Calculated properties

When FeGa in R3̄m, no. 166 is calculated with r2SCAN meta-GGA, the net spin moment is 1.2 Bohr magnetons per atom.
When K2CuV2O8 in P21212 is calculated with r²SCAN+U (remark: the magnetic order is undecided), the net spin moment is 0.1 Bohr magnetons per atom.
When K₂₃In(CN₂)₁₂ in Cm, no. 8 is calculated with B3LYP, the net spin moment is 0.0 Bohr magnetons per atom.
We ran r²SCAN+rVV10 on Cs₂TeSe₂ in Cmc2₁, no. 36 and found that its net spin moment is 0.0 Bohr magnetons per atom.